Ag2 La1 Zn2 (space group No. 139), (100) surface plane, 8.5 Å thick layer
functional: v2-sregTM
remark: doubtful
density of states N(E) averaged over approximately EF ± 0.2 eV: 0.625 states/eV per atom

Hf6 P2 Pt1 (space group No. 189)
functional: WC
density of states N(E) averaged over approximately EF ± 0.2 eV: 0.635 states/eV per atom

Ag3 Mg1 (space group No. 194), (0001) surface plane, 4.7 Å thick layer
functional: HSE
density of states N(E) averaged over approximately EF ± 0.2 eV: 0.281 states/eV per atom

Pt8 Te1 (space group No. 139), (001) surface plane, 5.9 Å thick layer
functional: HSE
density of states N(E) averaged over approximately EF ± 0.2 eV: 0.647 states/eV per atom

Fe1 Ir2 Ni8 (space group No. 12), (001) surface plane, 10.9 Å thick layer
functional: HSE
remark: doubtful: the run may have ended in a false, metastable or unconverged electronic or spin state
density of states N(E) averaged over approximately EF ± 0.2 eV: 0.219 states/eV per atom
spin polarisation of the electronic states near the Fermi level: 7.56 %

Cr1 Mn4 Nb5 (space group No. 123), (101) surface plane, 11.9 Å thick layer
functional: r2SCAN+rVV10
density of states N(E) averaged over approximately EF ± 0.2 eV: 0.580 states/eV per atom
spin polarisation of the electronic states near the Fermi level: -4.89 %
largest on-site spin moment: 4.090 μB

Ga1 Pd2 Sc1 (space group No. 225)
functional: r²SCAN
density of states N(E) averaged over approximately EF ± 0.2 eV: 0.464 states/eV per atom
mean Fermi velocity ⟨vF⟩: 6.595 10⁵ m/s

TiSi (space group Cmmm), (100) surface, 9.0 Å film
functional: rVV10
density of states N(E) averaged over approximately EF ± 0.2 eV: 0.840 states/eV per atom

Ce1 Ge2 Rh2 (space group No. 139)
functional: GGA-PBEsol
density of states N(E) averaged over approximately EF ± 0.2 eV: 1.463 states/eV per atom

B1 Ni2 (space group No. 62), (001) surface plane, 6.2 Å thick layer
functional: MS1
density of states N(E) averaged over approximately EF ± 0.2 eV: 0.555 states/eV per atom

α-SnO (space group P4/nmm)
functional: DFT-LDA
density of states N(E) averaged over approximately EF ± 0.2 eV: 0.047 states/eV per atom

Ge1 Hf2 (space group No. 140), (101) surface plane, 4.1 Å thick layer
functional: r²SCAN
density of states N(E) averaged over approximately EF ± 0.2 eV: 0.946 states/eV per atom

Ag1 In1 Ti1 (space group No. 12), (100) surface plane, 14.3 Å thick layer
functional: WC
density of states N(E) averaged over approximately EF ± 0.2 eV: 0.829 states/eV per atom
spin polarisation of the electronic states near the Fermi level: -0.72 %
largest on-site spin moment: 0.734 μB

Ca1 Nb1 Rh2 (space group No. 123), (110) surface plane, 4.4 Å thick layer
functional: GGA-PBEsol
density of states N(E) averaged over approximately EF ± 0.2 eV: 0.809 states/eV per atom

Rh3 V1 (space group No. 194), (0001) surface plane, 10.7 Å thick layer
functional: r²SCAN
density of states N(E) averaged over approximately EF ± 0.2 eV: 1.093 states/eV per atom

Ba2 Bi2 Sn1 (space group No. 71), (001) surface plane, 15.3 Å thick layer
functional: r2SCAN+SOC
density of states N(E) averaged over approximately EF ± 0.2 eV: 0.587 states/eV per atom

Mn1 Ta2 (space group No. 139), (001) surface plane, 4.8 Å thick layer
functional: r2SCAN+SOC
density of states N(E) averaged over approximately EF ± 0.2 eV: 1.055 states/eV per atom
largest on-site spin moment: 0.971 μB
highest atom-resolved orbital moment mL in absolute value: 0.012 μB

Ga1 Se2 Y3 (space group No. 71), (010) surface plane, 5.7 Å thick layer
functional: GGA-PBEsol
density of states N(E) averaged over approximately EF ± 0.2 eV: 0.426 states/eV per atom

In1 Pt1 Zn1, film with its surfaces parallel to the (110) planes, thickness ≈ 11 Å, Sn substituted for the outermost In
functional: DFT-LDA
density of states N(E) averaged over approximately EF ± 0.2 eV: 0.405 states/eV per atom

Co2 Ni7 Pt2 (space group No. 12), (110) surface plane, 9.7 Å thick layer
functional: r²SCAN
density of states N(E) averaged over approximately EF ± 0.2 eV: 0.936 states/eV per atom
spin polarisation of the electronic states near the Fermi level: -70.98 %
largest on-site spin moment: 2.199 μB

W5Ag3 (space group Immm)
functional: GGA-PBEsol
density of states N(E) averaged over approximately EF ± 0.2 eV: 0.651 states/eV per atom

Ag1 Fe1 Sc2 (space group No. 123)
functional: r²SCAN
density of states N(E) averaged over approximately EF ± 0.2 eV: 0.469 states/eV per atom
mean Fermi velocity ⟨vF⟩: 4.983 10⁵ m/s

As2 La1 Mg2, film with its surfaces parallel to the (10-11) planes, roughly 10 angstroms thick, using the ordered phase's crystallographic axes, outermost arsenic atoms replaced by antimony
functional: HSE
density of states N(E) averaged over approximately EF ± 0.2 eV: 0.421 states/eV per atom

Al4 Cr1 Ru5 (space group No. 123), (101) surface plane, 11.6 Å thick layer
functional: v2-sregTM
density of states N(E) averaged over approximately EF ± 0.2 eV: 0.734 states/eV per atom
spin polarisation of the electronic states near the Fermi level: 22.92 %
largest on-site spin moment: 1.887 μB

Al1 Au1 Hf1 Ni1 (space group No. 164), (10-10) surface plane, 3.7 Å thick layer
functional: r²SCAN
density of states N(E) averaged over approximately EF ± 0.2 eV: 0.738 states/eV per atom

In3 Se2 (space group No. 166), (10-11) surface plane, 10.5 Å thick layer
functional: r2SCAN+D4
density of states N(E) averaged over approximately EF ± 0.2 eV: 0.222 states/eV per atom

Cu1 Ni2 Ti1 (space group No. 59), (100) surface plane, 6.3 Å thick layer
functional: r2SCAN+rVV10
density of states N(E) averaged over approximately EF ± 0.2 eV: 0.406 states/eV per atom

BaSrGe2 (space group Pmc21), (010) surface, 18.8 Å film
functional: HSE
density of states N(E) averaged over approximately EF ± 0.2 eV: 0.457 states/eV per atom

Sr3Au2Ge2, (001) film, about 14 Å thick (on the ordered crystal's own axes), with Ba for the outermost Sr
functional: rev-vdW-DF2
density of states N(E) averaged over approximately EF ± 0.2 eV: 0.895 states/eV per atom

Ge2 In3 Mg3 Ni1 (space group No. 189)
functional: HSE
density of states N(E) averaged over approximately EF ± 0.2 eV: 0.202 states/eV per atom

Au1 Co1 Sn4, film with its surfaces parallel to the (10-10) planes, ~8 Å thick ({211} of the parent cubic lattice)
functional: optB86b-vdW
density of states N(E) averaged over approximately EF ± 0.2 eV: 0.601 states/eV per atom

Cu2 Ir1 Sc4 Zn1 (space group No. 166), (10-10) surface plane, 6.6 Å thick layer
functional: HSE
density of states N(E) averaged over approximately EF ± 0.2 eV: 0.565 states/eV per atom